First-principles data

| Compound | Symmetry | Case | lab value | Functional | Remark | Result |
|---|---|---|---|---|---|---|
| Pd2Si | P31m | As substituting for Si (site 2 of 2), 1 in 9 | - | r2SCAN | - | substitution energy 0.61 eV |
| (0 0 1)-oriented Zr₆NO₂ surface | No. 58 | 4.9 Å thick | - | PBEsol | - | γ_surf 1.81 J m⁻² |
| CaCu₂O₂ (calcium copper oxide) | No. 141 | point defect Co_Cu, doped with 25% cobalt | - | PBEsol | - | M_tot per cell 2 Bohr magnetons; largest single-site spin moment (m_max) 1.651 Bohr magnetons |
| BV₂ | No. 164 | - | - | PET-MAD-S 1.6 (machine-learned potential) | - | atomic volume 11.4 Å3/atom |
| (11-20)-oriented Hf₄AuGeN₂ surface | No. 187 | 8.0 Å thick | - | r2SCAN+SOC | - | electronic DOS in a window of about ±0.2 eV centered on the Fermi energy 0.488 states/eV per atom |
| cubic indium digermanate | - | point defect S_O (2-fold site), 1 in every 28 substituted | - | PBEsol | - | substitution energy 3.73 eV |
| MgCu₂SnSe₄ (magnesium copper tin selenide) | No. 31 | (1 1 0) slab, 10.6 Å thick | - | HISS+SOC | - | calculated direct band gap 1.968 eV |
| ScAuIn₅ intermetallic | No. 123 | point defect Hg_In (11-fold site), 1 in every 20 substituted | - | SG4 | - | electronic DOS in a window of about ±0.4 eV centered on the Fermi energy 0.452 states/eV per atom |
| MgLa₂ intermetallic | No. 69 | - | - | PBEsol | - | atomic volume 31.4 Å3/atom |
| TaB | Cmcm | (100) surface, 9.8 Å film | TaB (Cmcm): work function 2.9 eV | r2SCAN | - | work function φ 4.26 eV |
| BiCrF₆ (bismuth chromium fluoride) | No. 148 | point defect Crᵢ⁰, calculated in a cell of 32 atoms | - | HSE06 | doubtful: the run may have ended in a false, metastable or unconverged electronic or spin state | calculated largest eigenvalue gap in the neighborhood of the Fermi level 2.052 eV; calculated highest occupied to lowest unoccupied eigenvalue gap 0.000 eV |
| Mn₃Sn₂ intermetallic | - | thin film exposing the (10-11) face, around 9 Å in thickness | - | PBEsol | not the ground state; doubtful | work function φ 4.62 eV |
| Y₂ScAs₂ (yttrium scandium arsenide) | No. 127 | point defect Asᵢ⁰, calculated in a cell of 30 atoms | - | PBEsol | - | electronic DOS in a window of about ±0.4 eV centered on the Fermi energy 0.624 states/eV per atom |
| Ca₂Zn₁₁CuGe₄ (calcium zinc copper germanide) | No. 139 | - | - | r2SCAN | - | density 6.391 g/cc; mean nearest-neighbour (NN) spacing 2.640 Å; lattice parameter a 5.708 Å; unit-cell edge length c 18.40 Å; average distance from Cu to its 6 nearest neighbors 2.630 Å; average distance from Zn to its 6 nearest neighbors 2.643 Å |
| K₂CuO₂ (potassium copper oxide) | No. 139 | (1 1 0) slab, 10.9 Å thick | - | LDA | - | electronic DOS in a window of about ±0.2 eV centered on the Fermi energy 1.574 states/eV per atom; largest single-site spin moment (m_max) 0.000 Bohr magnetons |
| Rh₄Ge₃Si | No. 6 | point defect As_Ge (site 3 of 3), 1 in every 12 substituted | - | r2SCAN | - | electronic DOS in a window of about ±0.4 eV centered on the Fermi energy 0.409 states/eV per atom |